With r²SCAN, we obtain for tetragonal Sn₄CuPt₃La₂ (#115) a volume of 22.5 Å³ per atom.

With r²SCAN, we obtain for monoclinic CdLi₂K₂F₆ (#12) a volume of 15.1 Å³ per atom.

With r²SCAN, we obtain for orthorhombic MgCuYSe₃ (#63) a volume of 21.9 Å³ per atom.

With r²SCAN+rVV10, we obtain for monoclinic ThSrNa₂Te₄ (#10) a volume of 34.0 Å³ per atom.

With r²SCAN, we obtain for PbMnPa2O8 (Cmmm) a volume of 14.6 Å³ per atom.

With r²SCAN, we obtain for tetragonal Cd₂Au₄La (#139) a volume of 20.8 Å³ per atom.

With r²SCAN+U+rVV10, we obtain for FrV2Cl8 (C2/m) a volume of 31.7 Å³ per atom.

Calculations on tetragonal Al₅CoLa (#123) with r²SCAN yield a volume of 18.4 Å³ per atom.

Calculations on orthorhombic La₄GeTe₃ (#65) with r²SCAN+rVV10 yield a volume of 33.2 Å³ per atom.

Calculations on monoclinic Au₆RhSc₂ (#12) with r²SCAN yield a volume of 17.4 Å³ per atom.

Calculations on NaGaS2 (I-42d) with r²SCAN yield a volume of 22.8 Å³ per atom.

With r²SCAN+rVV10, we obtain for CoPt3Bi8 (P2/m) a volume of 25.4 Å³ per atom.

Calculations on tetragonal In₃CuY₄ (#123) with r²SCAN yield a volume of 25.1 Å³ per atom.

Calculations on monoclinic SnCs₃Cl₆ (#14) with r²SCAN+rVV10 yield a volume of 36.6 Å³ per atom.

Calculations on cubic PuKO₃ (#221) with r²SCAN+U yield a volume of 15.5 Å³ per atom.

With r²SCAN, we obtain for trigonal SnScTlF₆ (#143) a volume of 17.4 Å³ per atom.

With r²SCAN, we obtain for tetragonal AlThLiSi₂ (#119) a volume of 18.5 Å³ per atom.

With r²SCAN, we obtain for trigonal Sn₂Rb₂Ge₂O₇ (#164) a volume of 18.0 Å³ per atom.

With r²SCAN+rVV10, we obtain for monoclinic C₁₀H₂₀Br₂GeS₄ (#13) a volume of 11.2 Å³ per atom.

Calculations on tetragonal Ga₅CuCa (#123) with r²SCAN yield a volume of 18.0 Å³ per atom.

With r²SCAN, we obtain for FeIr5 (Cmmm) a volume of 13.9 Å³ per atom.

Calculations on MgCo3P8O24 (C2) with r²SCAN+U yield a volume of 11.9 Å³ per atom.

Calculations on monoclinic ReTl₂Br₂F₄ (#12) with r²SCAN+rVV10 yield a volume of 21.1 Å³ per atom.

Calculations on Sr2CrO4Cl (Pbcm) with r²SCAN+U yield a volume of 17.4 Å³ per atom.